DFT results

Task: estimate the PET-OMat-S+D3(BJ) (machine-learned potential) result for a 2D form of Bi2Te3 (uniaxial strain of +3% parallel to the shortest primitive vector, no Poisson relaxation).
Answer: strain energy per atom 4.291 meV/atom and in-plane uniaxial stress (+ tensile, − compressive) 1.361 N/m

Q: What does PET-OMat-S (machine-learned potential) give for cubic BP (-1.5% [111] uniaxial strain)?
A: The strain energy per atom is 3.254 meV/atom and the axial stress under uniaxial loading (tensile positive) is -5.841 GPa.

Q: What does MACE-MPA-0 (machine-learned potential) give for IrCo5 (Cmmm) (-3% uniaxial strain along [100])?
A: The strain energy per atom is 6.808 meV/atom and the axial stress under uniaxial loading (tensile positive) is -5.896 GPa.

Q: What does rigid-ion Morse (force field) give for ordered ZnSn0.5Si0.5O3 (R3) ([0001]–[1-100] shear strain: +2.25%)?
A: The strain energy per atom is 1.385 meV/atom and the τ is 2.004 GPa.

Task: estimate the SevenNet-l3i5 (machine-learned potential) result for In3Ga2P3As2 (Imm2) (+1% biaxial strain in the (001) plane).
Answer: strain energy per atom 1.593 meV/atom and mean in-plane stress σ_∥ (positive = tensile) 1.006 GPa

Task: estimate the DFT-PBEsol result for a 2D form of PtSe2 (+0.5% in-plane uniaxial strain perpendicular to the shortest lattice vector).
Answer: strain energy per atom 0.173 meV/atom and in-plane uniaxial stress (+ tensile, − compressive) 0.378 N/m

Q: What does DFT-PBE give for rhombohedral Sb (under uniaxial strain of +2.4% in the [0001] direction, other dimensions fixed)?
A: The strain energy per atom is 1.313 meV/atom and the axial stress under uniaxial loading (tensile positive) is 0.771 GPa.

Task: estimate the DFT-PBE result for a 2D form of GeSe (+2% equibiaxial in-plane strain).
Answer: strain energy per atom 4.715 meV/atom and average in-plane stress σ_2D (+ tensile, − compressive) 0.888 N/m

Q: What does PET-MAD-S 1.6 (machine-learned potential) give for Ga2AlAs3 (I-4m2) ((001) in-plane biaxial strain of +3%)?
A: The strain energy per atom is 12.95 meV/atom and the mean in-plane stress σ_∥ (positive = tensile) is 2.975 GPa.

Task: estimate the DFT-PBE result for Ba2YTaO6 (Fm-3m) (+2% uniaxial strain along [110], other dimensions held).
Answer: strain energy per atom 4.068 meV/atom and axial stress under uniaxial loading (tensile positive) 4.469 GPa

Q: What does PBE+D3(BJ) give for hexagonal La2O3 (P-3m1) (-2% [0001] uniaxial strain)?
A: The strain energy per atom is 1.864 meV/atom and the axial stress under uniaxial loading (tensile positive) is -1.883 GPa.

Q: What does DFT (r2SCAN) give for SnSi2CGe2 (Cm) (+2.4% (001) biaxial strain, out-of-plane dimension fixed)?
A: The strain energy per atom is 13.85 meV/atom and the mean in-plane stress σ_∥ (positive = tensile) is 4.790 GPa.

Task: estimate the DFT (r2SCAN) result for GeSi2O6 (C222) ((100) in-plane biaxial strain of +3.6%).
Answer: strain energy per atom 21.18 meV/atom and mean in-plane stress σ_∥ (positive = tensile) 6.526 GPa

Q: What does rev-vdW-DF2 give for WS3 (Pm-3m) (+2.4% biaxial strain in the (111) plane) (remark: doubtful)?
A: The strain energy per atom is 10.22 meV/atom.

Task: estimate the DFT (r2SCAN) result for ordered In0.75Ga0.25P (P3m1) (-1% [1-100] uniaxial strain).
Answer: strain energy per atom 0.770 meV/atom and axial stress under uniaxial loading (tensile positive) -0.990 GPa

Task: estimate the optB88-vdW result for Li4TaBiNb2O12 (R3) (+3% uniaxial strain along [0001], other dimensions held) (remark: doubtful: it includes the strain energy of another functional's geometry).
Answer: strain energy per atom 1.310 meV/atom

Task: estimate the PET-OMAD-S (machine-learned potential) result for Ga2NP (P3m1) (+3% (0001) biaxial strain, out-of-plane dimension fixed).
Answer: strain energy per atom 19.48 meV/atom and mean in-plane stress σ_∥ (positive = tensile) 6.372 GPa

Q: What does PET-OMat-S (machine-learned potential) give for SrCuNiAs2 (I-4m2) ((110) in-plane biaxial strain of +0.75%)?
A: The strain energy per atom is 0.634 meV/atom and the mean in-plane stress σ_∥ (positive = tensile) is 0.732 GPa.

Task: estimate the CHGNet 0.3.0 (machine-learned potential) result for Mn2AuZn (P4/mmm) (-0.75% [001] uniaxial strain).
Answer: strain energy per atom 0.150 meV/atom and axial stress under uniaxial loading (tensile positive) -0.398 GPa

Q: What does GFN1-xTB (tight binding) give for In5AlP5As (P3m1) (+2.4% [1-100] uniaxial strain)?
A: The strain energy per atom is 3.048 meV/atom and the axial stress under uniaxial loading (tensile positive) is 1.618 GPa.

Q: What does GFN1-xTB (tight binding) give for zincblende GaAs (F-43m) (under uniaxial strain of +3% in the [110] direction, other dimensions fixed)?
A: The strain energy per atom is 6.323 meV/atom and the axial stress under uniaxial loading (tensile positive) is 2.718 GPa.

Task: estimate the DFT (r2SCAN) result for a sheet of H2CdO2 (-2% biaxial strain in its plane).
Answer: strain energy per atom 4.611 meV/atom and average in-plane stress σ_2D (+ tensile, − compressive) -1.508 N/m

Task: estimate the GFN1-xTB (tight binding) result for ordered Ge0.625Si0.375 (P3m1) ((0001) in-plane biaxial strain of +1.5%).
Answer: strain energy per atom 4.940 meV/atom and mean in-plane stress σ_∥ (positive = tensile) 2.198 GPa

Task: estimate the GFN1-xTB (tight binding) result for HfTi3N4 (R-3m) (+2% uniaxial strain along [0001], other dimensions held).
Answer: strain energy per atom 4.344 meV/atom and axial stress under uniaxial loading (tensile positive) 6.870 GPa